r2SCAN predicts that Zr2Zn3Al [Pmm2] has a density of 6.52 g/cm³, an energy above competing phases of 12 meV/atom, a cohesive energy of 3.67 eV/atom and a states at Fermi level of 0.46 per eV per atom.
r2SCAN gives GdCo2Ni2B [Cmm2] a density of 9.07 g/cm³, an energy above competing phases of 60 meV/atom, a cohesive energy of 5.11 eV/atom and a states at Fermi level of 0.78 per eV per atom.
r2SCAN gives Sr12Lu23BiO48 [Cm] a density of 8.44 g/cm³, an energy above competing phases of 39 meV/atom and a cohesive energy of 6.61 eV/atom.
PBEsol gives Hf6CN2 [P-31m] a density of 13.26 g/cm³, an energy above competing phases of 27 meV/atom and a states at Fermi level of 0.99 per eV per atom.
r2SCAN gives Rh5Al2Si [Pbam] a density of 9.34 g/cm³, an energy above competing phases of -12 meV/atom, a cohesive energy of 5.75 eV/atom and a states at Fermi level of 0.37 per eV per atom.
HSEsol predicts that Ag16In15AlSe16S16 [C2] has a density of 5.40 g/cm³ and an energy above competing phases of 8 meV/atom.
r2SCAN predicts that Sr5FeMo4O15 [C2/m] has a density of 5.94 g/cm³, an energy above competing phases of 8 meV/atom, a cohesive energy of 5.77 eV/atom and a states at Fermi level of 0.15 per eV per atom.
r²SCAN+rVV10 gives Ba2Bi [I4/mmm] a density of 6.02 g/cm³, an energy above competing phases of 21 meV/atom, a cohesive energy of 3.33 eV/atom and a states at Fermi level of 0.41 per eV per atom.
r²SCAN+rVV10 predicts that YSbSe3 [Pnma] has a density of 5.21 g/cm³, an energy above competing phases of 29 meV/atom and a cohesive energy of 4.26 eV/atom.
r²SCAN0 gives Sr24CeHf5O36 [P-3] a density of 5.96 g/cm³ and an energy above competing phases of 80 meV/atom.
r²SCAN+rVV10 predicts that CaYCu [Cmcm] has a density of 3.79 g/cm³, an energy above competing phases of 50 meV/atom, a cohesive energy of 3.67 eV/atom and a states at Fermi level of 0.98 per eV per atom.
r2SCAN predicts that Ag2HgSiSeS3 [Cm] has a density of 5.56 g/cm³, an energy above competing phases of 29 meV/atom and a cohesive energy of 3.17 eV/atom.
r²SCAN+rVV10 gives Ba2NbN3 [C2/c] a density of 5.71 g/cm³, an energy above competing phases of -113 meV/atom and a cohesive energy of 5.58 eV/atom.
r²SCAN+rVV10 predicts that CaIn2Se4 [Cccm] has a density of 5.07 g/cm³, an energy above competing phases of 24 meV/atom and a cohesive energy of 3.73 eV/atom.
r2SCAN predicts that Ba3ZrRu2O9 [P63/mmc] has a density of 6.77 g/cm³, an energy above competing phases of 6 meV/atom, a cohesive energy of 5.90 eV/atom and a states at Fermi level of 0.28 per eV per atom.
r2SCAN predicts that HfFeGe2 [Pbam] has a density of 10.15 g/cm³, an energy above competing phases of 17 meV/atom, a cohesive energy of 5.10 eV/atom and a states at Fermi level of 0.42 per eV per atom.